DFT results

NO on amorphous SiO2 with 4.1 OH/nm², coverage 0.69 per nm², intact / rev-vdW-DF2//r2SCAN+rVV10 (remark: the same calculation in r2SCAN+rVV10 missed its lab check; one small patch, and a learned potential made the glass; the surface is metastable, as it has a lower form) / adsorption energy E_ads (negative = exothermic) -0.27 eV